DFT results

Formula	Space group	Method	Result
Cs2Cu2ZrSe4	C222	r²SCAN+rVV10	me* along a 0.44 m_0; me* along c 0.59 m_0; b-axis electron effective mass 1.3 m_0
MnGa2WO8	Cmmm	r²SCAN+U	me* along c 0.53 m_0; me* along a 0.60 m_0; b-axis electron effective mass 2.3 m_0
SrNb2O4	Pbcm	r²SCAN	b-axis electron effective mass 0.87 m_0; me* along c 0.90 m_0; me* along a 1.3 m_0
K2Ga2As2O	C2/m	r²SCAN	b-axis electron effective mass 0.12 m_0; electron effective mass at 11° from the a axis 0.86 m_0; electron effective mass me* at 11° from the (001) normal 1.0 m_0